Computed values

1. the gas-phase dissociation GeMe3(SiCl3) → GeMe2(SiCl3) + CH3: PBE0-D3(BJ)//ωB97X-D3(BJ) (remark: not checked against measurements) BDE(0 K) 3.25 eV
2. MoOBr₃* → MoOBr₂* + Br* on Mo(110) precovered with 8.9 C/nm², 1.12 nm² surface supercell: rev-vdW-DF2 (remark: this method missed its lab check on clean surfaces' barriers; the surface itself rearranges; an adsorbed state may be short-lived; the layer has a lower arrangement that the search missed; may include a further rebuilding of the surface) activation barrier relative to the adsorbed reactant 0.03 eV
3. gas-phase reaction GeH3F → GeH2 + HF: ωB97M(2)//PBE0-D3(BJ) (remark: not checked against measurements) HTS − H_reactants at 298 K, single step 260.2 kJ mol⁻¹
4. β-silicon nitride (space group P6₃/m), V_N–C_N pair, charge -1, spin 1/2, on the N site with 3 Si at a mean 1.73 Å and the N site with 3 Si at a mean 1.74 Å, about Cs symmetry, nucleus: Si with 3 N at 1.75 to 1.77 Å, with the most spin: HSE06 (remark: the isotropic part lacks core polarization) ²⁹Si A-tensor principal component of least magnitude -817 MHz, intermediate-magnitude principal value of the ²⁹Si hyperfine tensor -819 MHz, largest-magnitude principal value of the ²⁹Si hyperfine tensor -959 MHz
5. hydroxylated monoclinic HfO2(-111), with 2.3 terminal OH and 2.3 bridging OH per nm², band of the bend of OH bonded to Hf (one mode per cell) at the reacting site before the step O-H* + HfBr4 → O-HfBr3* + HBr, 1.3 nm² cell: r2SCAN+rVV10 contribution of the assigned motion to the band 76 %
6. bare (110) face of tungsten, H2 adsorbed on a full inhibitor layer of 3-hexyne (bound by hexyne → C6H9* + ½ H2; 3.4 per nm²), 10 Pa gas pressure, 1.48 nm² cell: transition-state theory on r2SCAN+rVV10 (remark: this method missed its lab check on layers' densities and losses) log10 of the fractional coverage of physisorbed or chemisorbed intact molecules in equilibrium with the gas at 250 °C, not counting reactions -6.2
7. amorphous InGaZnO₄ bearing 6.9 OH groups per square nanometer, surface Ga atom (bonded to 3 O, and to F of the adsorbate; 1.4 Å below the adsorbate-free surface's top heavy atom) beside intact adsorbed BF3, surface coverage 0.86 nm⁻²: r2SCAN+rVV10 (remark: one small patch, and a learned potential made the glass; the surface is metastable, as it has a lower form; partly dissociated, with a bond stretched by over 18%; a bond of the surface opens) length of the shortest gallium–oxygen bond 1.80 Å, longest Ga–O bond length 1.86 Å, bond length between surface Ga and adsorbate F 1.90 Å
8. zinc(II) oxide, Y_Zn, +1 charge state, 1 × 10²⁰ defects per cm³, excluding scattering by free carriers, isotropic average: HSE06 (partly with r2SCAN force constants) + T-matrix and Boltzmann transport (remark: the same calculation in r2SCAN missed its lab check on dopants that give free carriers; the defect's scattering is probably a little low) lattice thermal conductivity reduction at 300 K 34 %, extra thermal resistivity at T = 300 K 9.4 m K/kW
9. the aqueous conversion of [In(HPO4)(H2O)5]⁺ (octahedral, singlet, ligand bound by 1 phosphoryl O, protonated at phosphoryl O) to [In(HPO4)(H2O)6]⁺ (pentagonal bipyramidal, singlet, ligand bound by 1 phosphoryl O, protonated at phosphoryl O), balanced by liquid water; ligand, in any protonation state: phosphate: r2SCAN-D4/SMD//B3LYP-D4 with no outer waters (remark: not checked against measurements) standard Gibbs energy change (ΔG°, 25 °C) 19.4 kJ mol⁻¹
10. ZrB2 (space group P6/mmm), Ru migration by the interstitial mechanism: HSE06 on r2SCAN geometries (remark: not checked against measurements; a hybrid on so coarse a k-mesh is unreliable in a metal) migration barrier within the (001) plane 2.46 eV
11. nitrogen on the oxygen site near the interface of a-HfO₂ on a-InGaZn₄O₇, depth in a-InGaZn₄O₇ = 0.5 Å, relative to interface 1: HSE06 (remark: one site in one model; the glass itself may hold the carrier; this method missed its lab check) thermodynamic charge-state transition energy (+1/-1) measured from the valence band top of amorphous InGaZn₄O₇ 1.71 eV
12. a parallel bilayer of BN sliding from Ab Bc to Ab Ca stacking, at +2% biaxial strain, sites lettered from the bottom, anions in capitals: r2SCAN+rVV10 (remark: this method missed its lab check) domain wall width w_shear (FK model) 6.58 nm
13. 4H-SiC (space group P63mc), F on C's site next to a vacancy of Si, on the hexagonal site of C and the quasi-cubic site of Si, net spin 0 μB at charge -1 and 1 μB at charge -2, in a metastable form at charge -2: r²SCAN generalized coordinate change ΔQ, charge states -1/-2 1.70 amu^½ Å, largest atomic displacement between the -1 and -2 charge states 0.34 Å
14. a free-standing (211) film of 5 cation layers cut from antipolar orthorhombic (Pbca) ZrO2, indexed on a 10.1 × 5.3 × 5.1 Å cell, at -1.5% biaxial strain, bare: r2SCAN+rVV10 (remark: not checked against measurements; the k-mesh can miss a band edge) VBM depth below the mean vacuum level of the two faces 7.18 eV, electron affinity E_vac − EC (avg. of both sides) 3.15 eV, calculated band gap (counting any surface states) 4.02 eV
15. interfacial H in the coincidence cell of Cu(111) on Ta-terminated trigonal Ta₂N(0001), area per solute 0.72 nm², supercell with 13:9 surface cells, rotation angle 13.9°, in-plane strains in Ta₂N of -1.2% and -1.2%: RPBE (remark: the same calculation in r2SCAN missed its lab check; an idealized interface, with no sites tried inside the Ta2N; the conductor would break within itself first) change in Griffith work of interfacial separation per solute atom (Rice-Wang, negative if embrittling), solute on the copper fracture surface -0.13 eV
16. CH₃C(C)C(CH₂)(CH₃)O(ads) → CH₃C(C)C(CH)(CH₃)O(ads) + H(ads) on the Ru(0001) surface: rev-vdW-DF2 (remark: not checked against measurements) reaction energy at infinite separation of the adsorbed species -0.08 eV